[optB88-vdW//rev-vdW-DF2] surface reaction SiH2OH_ads → SiH2_ads + OH_ads over Mo(111) (remark: the same calculation in rev-vdW-DF2 missed its lab check): intrinsic activation energy of the surface step, from the adsorbed reactant = 0.58 eV
[rev-vdW-DF2] V_W–V_Se divacancy in free-standing monolayer 2H-WSe2 (remark: not checked against measurements): complex binding energy (energy cost of separating the pair) for neutral pair from neutral constituents = 1.83 eV
[DFT (r2SCAN)] amorphous 2:1:1 indium-gallium-zinc oxide, O atom (bonded to 1 In and 2 Ga; 3.72 Å from the defect) at interstitial H (charge -1; as H on metal; nearest metals Zn at 1.7 Å, Zn at 1.8 Å, In at 2.1 Å, In at 3.1 Å and In at 3.3 Å) (remark: not checked against measurements; a learned potential made the glass; usually not the lowest form at this charge; without the cell's charged background, about 0.2 eV higher per unit of positive charge; with the core hole its sign may differ): initial-state O 1s core-level binding energy shift relative to the O average in the defect-free film = -0.31 eV, initial-state O 1s core-level binding energy shift relative to the same atom in the defect-free structure = -0.04 eV
[ωB97X-D3(BJ)] MoO2Br2···HOSiH2OSiH2OH reactant complex on the gas-phase reaction path to MoO(OSiH2OSiH2OH)(OH)Br2, singlet; path: proton relay through the neighboring OH; second reactant: a molecular model of a pair of neighbouring silanols; surface modeled: silica: hydrogen–oxygen Mayer bond order for the longer bond formed during the reaction = 0.00
[r2SCAN-D4//ωB97X-D3(BJ)] gaseous Zr(SH)4, name: tetrakis(sulfanyl)zirconium (remark: not checked against measurements): vertical ionization potential = 9.23 eV, adiabatic IP = 8.86 eV, vertical electron affinity = 0.95 eV, adiabatic electron affinity = 1.55 eV, VDE (anion) = 1.84 eV
[r2SCAN+rVV10] polar orthorhombic (Pca21) HfO2 with Te on 12.5% of the cation sites, stress-free, one quasi-random Hf28Te4O64 cell, single domain, axis 1 the long one and 3 along the polarization as counted from fluorite (remark: functionals disagree widely): frozen-ion piezoelectric constant e33 = 0.63 C/m2, internal-relaxation part of the piezoelectric stress coefficient e33 = -1.41 C/m2
[r2SCAN-D4//ωB97X-D3(BJ)] gas-phase reaction between Zn(C2H5)2 and atomic H yielding Zn(C2H4)(C2H5) and H2 by abstraction (remark: the same calculation in ωB97M-V missed its lab check on activation energies): ΔH‡(298 K) relative to separated reactants on the doublet surface = -5.8 kJ/mol
[rev-vdW-DF2] SiHCl(ads) on the mixed Mo–Si termination of tetragonal MoSi2(110) (remark: some starts fell apart, so it may be short-lived): q_Bader(ads) = -0.46 e, ΔΦ_ads at an area of 1.25 nm² per adsorbate = 0.24 eV, highest harmonic vibrational frequency of the adsorbate = 1508 cm⁻¹
[HSE06 on r2SCAN geometries] amorphous 5:1:6 indium-gallium-zinc oxide, Zn atom (bonded to 4 O; 3.70 Å from the defect) at an O vacancy (charge 0; the missing O was bonded to 2 In and 2 Zn; nearest metals In at 1.4 Å, Zn at 2.2 Å, Zn at 2.6 Å, Zn at 2.6 Å and In at 2.7 Å) (remark: such values missed their lab check; a learned potential made the glass): nuclear quadrupole coupling constant C_Q of ⁶⁷Zn = 15.3 MHz
[r2SCAN on r2SCAN+rVV10 geometries] bare Cu(111), C atom (bonded to H and 2 C, and to Cu of the surface) of intact adsorbed hexafluoroacetylacetone (enol), coverage 1.14 per nm²: ground-state Bader charge of C = -0.09 e, Bader charge of C with the core hole (hole charge included) = -1.23 e, number of electrons gained by the adsorbate on core-hole formation from Bader analysis, which overestimates the charge transfer = 0.72
[hybrid DFT (HSE06)] AlN, N-on-Al antisite defect (N_Al), total spin moment of 1 μB in the -1 charge state and 2 μB in the -2 charge state: ΔQ in the one-dimensional configuration coordinate diagram (-1/-2) = 5.06 amu^½ Å, largest atom displacement on changing charge state, -1/-2 = 0.98 angstrom
[LAK on r2SCAN geometries] InGaZnO4 in the amorphous phase, Zn atom (bonded to 5 O at 1.93 to 2.25 Å), quenched sample no. 5, free of defects (remark: such values missed their lab check; a learned potential made the glass): nuclear quadrupole coupling constant C_Q of ⁶⁷Zn = -13.4 MHz
[DFT (PBEsol)] CTi [Fm-3m], random distribution of carbon vacancies, 5.8 defects per 100 lattice sites, i.e. 12% of the C sublattice: typical nearest-neighbour C–C separation = 3.02 angstrom, typical dNN(C→Ti) = 2.07 angstrom, typical nearest-neighbour Ti–Ti separation = 2.96 angstrom
[B2GP-PLYP-D3(BJ)//ωB97X-D3(BJ)] gas-phase ion-pair formation e⁻ + InMe3(C2H4) → InMe2(C2H4)⁺ + CH3⁻ + e⁻ (remark: not checked against measurements): thermochemical threshold Eth(0 K) = 8.10 eV
[r2SCAN+rVV10] free-standing (101) slab of polar orthorhombic (Pca21) ZrO2 with 4 cation layers, polar axis along c, 3 H2O adsorbed on each surface and 1 H⁺ transferred from the positive to the negative surface per 37 Å² cell (remark: not checked against measurements): mean M–(μ_3-O) bond distance on the face with negative bound charge = 2.12 angstrom, average Bader charge of O bonded to 3 cations at the negative polar face = -1.32 e, d_avg(OH–cation) for 1-coordinate OH at the negative polar surface = 2.23 angstrom, mean Bader charge on OH bonded to 1 cation at the negative polar face = -0.70 e, average M–(μ_2-OH) bond length at the P− surface = 2.22 angstrom, Bader charge averaged over OH species bonded to 2 cations at the surface with negative bound charge = -0.71 e
[r2SCAN+rVV10] amorphous MoO3 with 4.1 OH per nm² (a model of molybdenum's native oxide), reaction O-[C6H11]* + HfCl4 → O-HfCl3* + [C6H11]Cl at a full inhibitor layer of 3-hexyne (bound by hexyne + H* → C6H11*; 2.7 per nm²), less one molecule per cell,, 1.46 nm² cell (remark: not checked against measurements; one patch of a glass that a learned potential made): reaction energy before product desorption, relative to the separated reactants = 0.20 eV, reaction energy to the fully separated products, referenced to the separated reactants = 0.74 eV
[r2SCAN+rVV10] single Si adatom on bare CoSi2(111), ending in a Si-Co-Si trilayer (remark: not checked against measurements): adsorption energy referenced to the isolated gas-phase atom (negative if bound) = -5.310 eV
[LAK ΔSCF on r2SCAN geometries] amorphous 1:2:1 indium-gallium-zinc oxide, Ga atom (with a share of the trapped electrons; neighbours O at 1.92, 1.93 and 1.96 Å; nearest metal Ga at 2.58 Å; 1.51 Å from the defect) at an O vacancy (charge 0; the missing O was bonded to 2 Ga and 1 Zn; nearest metals Ga at 1.5 Å, Ga at 1.6 Å, Zn at 2.1 Å, Zn at 3.4 Å and Ga at 3.5 Å) (remark: not checked against measurements; a learned potential made the glass): Ga 2p BE shift vs. mean Ga BE of the defect-free film = 0.03 eV
[HISS] Si vacancy near the interface of SiO2 on 4H-SiC(11-20), 3.8 Å inside the 4H-SiC as measured from interface 2, site with 4 bonds to C (remark: one site in one model; the same calculation in HSE06 missed its lab check): U_eff (q = -2) = 0.53 eV, U_eff (q = -3) = 0.61 eV
[optB88-vdW//r2SCAN+rVV10] pristine (100) surface of TiN, reaction MoCl5 → MoCl4* + Cl*, 1.16 nm² supercell (remark: r2SCAN+rVV10 missed its lab check on barriers): Ea from the adsorbed state = 0.83 eV, transition-state energy referenced to the reactants at infinite separation = -5.07 eV
[rev-vdW-DF2//r2SCAN+rVV10] amorphous Al2O3 surface bearing 7.2 OH groups per nm², reaction O-H* + HfCl4 → O-HfCl3* + HCl at a full inhibitor layer of ethanol (bound by EtOH + OH* → C2H5O* + H2O; 5.4 per nm²), 1.11 nm² supercell (remark: not checked against measurements; one patch of a glass that a learned potential made; the slab has a lower form): transition-state energy referenced to the reactants at infinite separation = 0.35 eV, Ea from the adsorbed state = 1.02 eV, ΔETS = ETS(with inhibitor) − ETS(without inhibitor), best site on each surface = 1.67 eV, reaction energy before product desorption, relative to the separated reactants = 0.31 eV, reaction energy to the fully separated products, referenced to the separated reactants = 0.20 eV
[B2GP-PLYP-D3(BJ)//ωB97X-D3(BJ)] gaseous GeMe2I2, name: diiododimethylgermane (remark: not checked against measurements): vertical ionization potential = 8.98 eV, AIE (cation rearranges) = 8.65 eV, adiabatic electron affinity = 1.18 eV
[rev-vdW-DF2] reaction Ru(EtCp)* + H* → Ru* + EtCpH* on Ru(0001), EtCpH: 1-ethylcyclopentadiene (remark: the saddle has no imaginary mode on a rigid slab; the saddle is only one stage's, and another may be higher; DFT didn't follow the whole path): Ru–C distance in the transition state, breaking bond = 2.13 angstrom, d(C–H) at the transition state for the incipient bond = 1.12 angstrom, net Bader charge on the adsorbate in the activated complex = -0.45 e, zero-point energy correction to the forward activation energy = -0.04 eV
[RPBE] a single Cu adatom on W(110) with Sn in a quarter of its top layer (remark: not checked against measurements; the added element's arrangement is assumed): lowest-barrier direction's hop activation energy = 0.659 eV
[LC-ωPBE-D3(BJ)/SMD//B3LYP-D4 with no outer waters] aqueous conversion of [Ga(CH3S)(H2O)5]²⁺ (octahedral, singlet, ligand bound by 1 thiol S) to [Ga(CH3S)(H2O)4]²⁺ (trigonal bipyramidal, singlet, ligand bound by 1 thiol S), balanced by liquid water; ligand, in any protonation state: methanethiolate (remark: not checked against measurements): standard Gibbs free energy change at 25 °C = 12.7 kJ/mol
[DFT (r2SCAN)] amorphous In-Zn oxide (In:Zn = 1:1), O atom (of a hydroxyl; neighbours Zn at 1.96 Å (which has 4 O), Zn at 2.03 Å (5 O), Zn at 2.04 Å (4 O); H at 1.031 Å; 1.03 Å from the defect) at interstitial H (charge -1; as a hydroxyl; nearest metals Zn at 2.5 Å, Zn at 2.6 Å, Zn at 2.7 Å, In at 2.8 Å and Zn at 3.0 Å) (remark: not checked against measurements; a learned potential made the glass; it may ionize in a larger cell; metals trap two of the electrons, and in HSE06 such forms are almost never as stable as charge +1; includes a lasting rearrangement of the glass; without the cell's charged background, about 0.2 eV higher per unit of positive charge; with the core hole its sign may differ): initial-state O 1s core-level binding energy shift relative to the O average in the defect-free film = 0.23 eV, initial-state O 1s core-level binding energy shift relative to the same atom in the defect-free structure = 0.23 eV
[DFT (r2SCAN)] amorphous In-Zn mixed oxide with a molar In-to-Zn ratio of 2:1, Zn atom (bonded to 4 O; 3.72 Å from the defect) at an O vacancy holding one H (charge -1; as H on metal; the missing O was bonded to 3 In and 1 Zn; nearest metals In at 1.8 Å, In at 2.0 Å, Zn at 2.1 Å, In at 3.2 Å and In at 3.4 Å) (remark: not checked against measurements; a learned potential made the glass; it may ionize in a larger cell; metals trap two of the electrons, and in HSE06 such forms are almost never as stable as charge +1; includes a lasting rearrangement of the glass; without the cell's charged background, about 0.2 eV higher per unit of positive charge; with the core hole its sign may differ): initial-state Zn 1s core-level binding energy shift relative to the Zn average in the defect-free film = 0.26 eV, initial-state Zn 1s core-level binding energy shift relative to the same atom in the defect-free structure = -0.01 eV
[r2SCAN+rVV10] polar orthorhombic (Pca21) HfO2 with Si on 6.25% of the cation sites, (111) epitaxial film, biaxial strain of -1%, alloy modelled by one Hf30Si2O64 SQS, spatially uniform switching by oxygen transit through the metal planes, via Pbcm: average anion displacement relative to the cations = 0.818 angstrom, average dynamical charge per anion along the switching path = -2.04 e
[DFT (r2SCAN)] In2O3 in the amorphous phase, In atom (bonded to 6 O; 2.81 Å from the defect) at an O vacancy (charge +2; the missing O was bonded to 4 In; nearest metals In at 1.9 Å, In at 2.3 Å, In at 2.6 Å, In at 2.8 Å and In at 3.0 Å) (remark: not checked against measurements; a learned potential made the glass; without the cell's charged background, about 0.2 eV higher per unit of positive charge; with the core hole its sign may differ): initial-state In 1s core-level binding energy shift relative to the In average in the defect-free film = 0.26 eV, initial-state In 1s core-level binding energy shift relative to the same atom in the defect-free structure = -0.01 eV
[transition-state theory on RPBE//r2SCAN+rVV10] otherwise Cl-covered Si(001) with a (2×1) reconstruction, reaction H* + H* → H2(g) (recombinative desorption) at the two atoms of one dimer (Si-H and Si-H), 2.36 nm² surface cell (remark: r2SCAN+rVV10 missed its lab check on barriers): log10(k/s⁻¹) at 400 °C = -5.0, log10(k/s⁻¹) at 600 °C = -0.8, log10(k/s⁻¹) at 800 °C = 1.9, log10(k/s⁻¹) at 1000 °C = 3.7
[ωB97M-V//ωB97X-D3(BJ)] the gas-phase dissociative ionization e⁻ + Ir(allyl)(CO) → Ir(allyl) + CO⁺ + 2 e⁻ (remark: not checked against measurements): thermochemical threshold Eth(0 K) = 16.66 eV
[vdW-DF2] H2O adsorbed on bare cubic TaN(100), distorted, coverage 0.65 per nm², reacted: split into OH (on Ta) and H (on N), 1 O-H bond opened (remark: the same calculation in r2SCAN+rVV10 missed its lab check; the thin slab distorts; the surface is metastable, as it has a lower form; other products may be lower): reactive adsorption energy E_ads vs. gas-phase adsorbate (more negative = stronger binding) = -3.76 eV